First-principles data

- tetragonal rubidium manganese tin sulfide Rb2MnSnS4 (space group I-42m, #121): r²SCAN net spin moment 0.00 μB per atom
- VMoTaO6 (space group P42nm): r2SCAN+rVV10 (remark: not the ground state) net spin moment 0.44 μB per atom
- triclinic CoSnCl5F (space group P1, #1): r²SCAN net spin moment 0.38 μB per atom
- CrN (space group P63mc), on the lattice of MoN: r²SCAN (remark: doubtful) net spin moment 1.50 μB per atom